Computed values

According to hybrid DFT (HSE06), Cs3RbMg4P4 (space group I4mm) has a ρ of 3.372 g cm⁻³, a mean distance to the closest neighbouring atom of 2.944 Å, a lattice parameter along the a axis of 6.368 Å, a lattice parameter c of 17.13 Å, an average nearest-neighbor distance around Cs (CN = 18) of 4.023 Å and an average nearest-neighbor distance around Rb (CN = 18) of 3.986 Å.